C8H7N9O8 [P-1] by r2SCAN+rVV10 -> minimum C–H interatomic distance 1.08 Å, minimum O–N interatomic distance 1.22 Å, minimum C–N interatomic distance 1.31 Å, shortest N–N bond length 1.35 Å, shortest C–C bond length 1.38 Å
Nd2MoTe4O14 [P-1] by r²SCAN -> minimum Mo–O interatomic distance 1.75 Å, minimum Te–O interatomic distance 1.83 Å, minimum Nd–O interatomic distance 2.28 Å
orthorhombic barium bismuth iodide (Ba4BiI5) [Immm] by r2SCAN+rVV10 -> minimum Ba–I interatomic distance 3.43 Å, minimum Ba–Bi interatomic distance 3.46 Å
V2MoAl [P42/mmc] by r²SCAN -> shortest V–V bond length 2.40 Å, shortest Mo–Mo bond length 2.45 Å, minimum V–Al interatomic distance 2.69 Å
rhombohedral Pd-Pt-In compound Pd3PtIn4 [R-3m] by r²SCAN -> minimum Pd–In interatomic distance 2.79 Å, minimum Pt–In interatomic distance 2.83 Å
Tl3Mn2NpSe6 [C2/m] by r2SCAN+rVV10 -> minimum Mn–Se interatomic distance 2.67 Å, minimum Np–Se interatomic distance 2.81 Å, minimum Tl–Se interatomic distance 3.19 Å
tetragonal thorium tin sulfide (ThSnS) [P4/nmm] by r²SCAN -> shortest Sn–Sn bond length 2.90 Å, minimum Th–S interatomic distance 2.91 Å
orthorhombic lithium barium gadolinium oxide (LiBaGdO3) [Cmcm] by r²SCAN -> minimum Li–O interatomic distance 1.89 Å, minimum Gd–O interatomic distance 2.31 Å, minimum Ba–O interatomic distance 2.76 Å
triclinic potassium ruthenium bromide (KRuBr5) [P-1] by r2SCAN+rVV10 -> minimum Ru–Br interatomic distance 2.43 Å, minimum K–Br interatomic distance 3.30 Å
TlPb2PuCl8 [Pmmm] by r2SCAN+rVV10 -> minimum Pu–Cl interatomic distance 2.81 Å, minimum Pb–Cl interatomic distance 2.85 Å, minimum Tl–Cl interatomic distance 3.12 Å
trigonal thallium chromium molybdenum oxide (TlCrMo2O8) [P-3m1] by r2SCAN+U -> minimum Mo–O interatomic distance 1.72 Å, minimum Cr–O interatomic distance 1.96 Å, minimum Tl–O interatomic distance 2.97 Å
FePO4 [Pbca] by r2SCAN+U -> minimum P–O interatomic distance 1.53 Å, minimum Fe–O interatomic distance 1.86 Å
Mg2Al3B10 [P6/mmm] by r²SCAN -> shortest B–B bond length 1.74 Å, minimum Al–B interatomic distance 2.32 Å, minimum Mg–B interatomic distance 2.49 Å
tetragonal Eu2GaO3F [P4/nmm] by r²SCAN -> minimum Ga–O interatomic distance 1.89 Å, minimum Eu–O interatomic distance 2.42 Å, minimum Eu–F interatomic distance 2.50 Å
SrPd2P3 [P21/c] by r²SCAN -> shortest P–P bond length 2.21 Å, minimum Pd–P interatomic distance 2.30 Å, minimum Sr–P interatomic distance 3.00 Å
rhombohedral rubidium lanthanum bismuth selenide (Rb4La3BiSe8) [R-3m] by r2SCAN+rVV10 -> minimum Bi–Se interatomic distance 2.99 Å, minimum La–Se interatomic distance 3.02 Å, minimum Rb–Se interatomic distance 3.44 Å